Computed values

formula, system, theory, remark, result
"Mo_Ta in ε-TaN(10-11) (N termination, site depth 0.6 Å)", -, RPBE on rescaled rev-vdW-DF2 geometries, the same calculation in rev-vdW-DF2 missed its lab check on pure metals, "substitution energy E_sub (Mo on the Ta site, elemental solid reference states) 1.01 eV; segregation energy ΔE_seg referenced to a like site 3.7 Å beneath the surface (negative values favour this site) -0.98 eV"
one substitutional zinc atom on the titanium sublattice 2.8 Å beneath the Si/Ti-terminated (131) facet of TiSi2 in the C54 structure, cell edges a₀ < b₀ < c₀, r2SCAN+rVV10 on rescaled rev-vdW-DF2 geometries, the same calculation in rev-vdW-DF2 missed its lab check on pure metals, "substitution energy E_sub (Zn on the Ti site, elemental solid reference states) 3.55 eV; segregation energy ΔE_seg referenced to a like site 4.6 Å beneath the surface (negative values favour this site) 0.24 eV"
MnP-type RhSi(011) slab with one Nb-for-Si substitution 4.2 Å from its Si-terminated surface, lattice parameters b < a < c, rev-vdW-DF2, "this method missed its lab check on pure metals; a whole plane shifted sideways, so it may depend on the slab's size", "substitution energy E_sub (Nb on the Si site, elemental solid reference states) 2.15 eV"
S in place of one Mo atom 1.7 Å below the Si-terminated hexagonal MoSi2(10-11) surface, S relaxes off the site, RPBE on rescaled rev-vdW-DF2 geometries, "the same calculation in rev-vdW-DF2 missed its lab check on pure metals; metastable, as the impurity lies lower away from the site", E_f(S_Mo) referenced to H2S(g) − H2(g) and solid Mo 1.75 eV; segregation energy ΔE_seg referenced to a like site 4.6 Å beneath the surface (negative values favour this site) -2.64 eV
B in place of one Ni atom 2.0 Å below the ferromagnetic Ni(111) surface, -, rev-vdW-DF2, this method missed its lab check on pure metals, "B-for-Ni substitutional energy with μ(B) = E(BH3, gas) − (3/2)E(H2, gas) and μ(Ni) = E(FM bulk Ni) per atom -0.53 eV; segregation energy ΔE_seg referenced to a like site 4.0 Å beneath the surface (negative values favour this site) -0.14 eV"
Pd in place of one Ir atom 0.7 Å below the stepped Ir(211) surface, -, BEEF-vdW on rescaled rev-vdW-DF2 geometries, the same calculation in rev-vdW-DF2 missed its lab check on pure metals, "substitution energy E_sub (Pd on the Ir site, elemental solid reference states) 0.00 eV; segregation energy ΔE_seg referenced to a like site 4.6 Å beneath the surface (negative values favour this site) -0.51 eV"
substitutional Sc at the Ti site 0.4 Å below the Si/Ti-terminated TiSi(210) surface, in the b < c < a setting, BEEF-vdW on rescaled rev-vdW-DF2 geometries, the same calculation in rev-vdW-DF2 missed its lab check on pure metals, "substitution energy E_sub (Sc on the Ti site, elemental solid reference states) -0.25 eV; segregation energy ΔE_seg referenced to a like site 5.1 Å beneath the surface (negative values favour this site) -0.49 eV"
Zr in place of one Ti atom in the top plane of the Ti(0001) surface, -, rev-vdW-DF2, "this method missed its lab check on pure metals; magnetic, but relaxed without spin", "substitution energy E_sub (Zr on the Ti site, elemental solid reference states) -0.15 eV; segregation energy ΔE_seg referenced to a like site 4.5 Å beneath the surface (negative values favour this site) -0.33 eV"
Hf in place of one Si atom 0.4 Å below the Sc-terminated ScSi(010) surface, axes c < a < b, BEEF-vdW on rescaled rev-vdW-DF2 geometries, "the same calculation in rev-vdW-DF2 missed its lab check on pure metals; run without spin, though it may be magnetic", "substitution energy E_sub (Hf on the Si site, elemental solid reference states) 3.24 eV"
substitutional Sb at a top-layer Si site of the Si/Ti-terminated Ti5Si3(0001) surface, -, r2SCAN+rVV10 on rescaled rev-vdW-DF2 geometries, the same calculation in rev-vdW-DF2 missed its lab check on pure metals; the slab may have a lower magnetic state, substitution energy E_sub with SbH3 gas minus 3/2 H2 as the Sb reservoir and solid Si as the Si reservoir -2.05 eV; segregation energy ΔE_seg referenced to a like site 5.1 Å beneath the surface (negative values favour this site) -1.65 eV
Ga_Nb in a-NbN, average over sites, PBEsol on r2SCAN geometries, not checked against measurements; a learned potential made the glass, substitutional formation energy referenced to bulk Ga and bulk Nb 2.44 eV
NiSi(010) slab with one Sc atom substituted at the Ni site 3.3 Å below its Ni/Si-terminated surface, lattice parameters b < a < c, rev-vdW-DF2, "this method missed its lab check on pure metals; metastable, as a structure with a displaced host atom lies over 1 eV lower", "reaction energy for substituting Sc for Ni, consuming solid Sc and forming ferromagnetic solid Ni 1.69 eV; segregation energy ΔE_seg referenced to a like site 5.0 Å beneath the surface (negative values favour this site) -0.20 eV"